First-principles data

Q: What does r2SCAN+rVV10 give for a 6-atom Ni cluster on clean beta-phase Mo2N(001) (lowest form found, unreacted with the surface) (remark: this method missed its lab check; rests on an intact structure that is metastable against reacting with the surface; the slab's magnetism may be an artefact)?
A: The splitting energy into 3-atom + 3-atom adsorbed clusters is 0.12 eV.

Q: What does GGA-PBEsol give for a 6-atom In cluster on α-cristobalite SiO2(101) with 4.9 F per nm² (lowest form found, unreacted with the surface) (remark: the same calculation in r2SCAN+rVV10 missed its lab check; rests on an intact structure that is metastable against reacting with the surface; the program warned about an electronic state)?
A: The splitting energy into 3-atom + 3-atom adsorbed clusters is 3.47 eV.

Task: estimate the RPBE result for Mo_6 adsorbed on pristine CoSi2(111) with an outermost Si-Co-Si trilayer (lowest form found, unreacted with the surface) (remark: the same calculation in r2SCAN+rVV10 missed its lab check; a much lower form may have been missed; a larger cell may hold a lower, longer shape; rests on an intact structure that is metastable against reacting with the surface).
Answer: splitting energy into 3-atom + 3-atom adsorbed clusters 1.99 eV

Q: What does GGA-PBEsol give for the Ta_n cluster (n = 6) adsorbed on a 1T-phase HfS2 monolayer (lowest form found, unreacted with the surface) (remark: the same calculation in r2SCAN+rVV10 missed its lab check; a much lower form may have been missed; rests on an intact structure that is metastable against reacting with the surface)?
A: The splitting energy into 3-atom + 3-atom adsorbed clusters is 4.25 eV.

Q: What does GGA-PBEsol give for the TaC(100)-supported Ta_6 cluster (bare support) (lowest form found, unreacted with the surface) (remark: the same calculation in r2SCAN+rVV10 missed its lab check; a larger cell may hold a lower, longer shape; rests on an intact structure that is metastable against reacting with the surface)?
A: The splitting energy into 3-atom + 3-atom adsorbed clusters is 3.94 eV.

Task: estimate the rev-vdW-DF2 result for Ru_6 on β-Si3N4(10-10) (4.5 NH2 nm⁻² and 4.5 NH nm⁻²) (lowest form found, unreacted with the surface) (remark: the same calculation in r2SCAN+rVV10 missed its lab check; rests on an intact structure that is metastable against reacting with the surface).
Answer: splitting energy into 3-atom + 3-atom adsorbed clusters 6.08 eV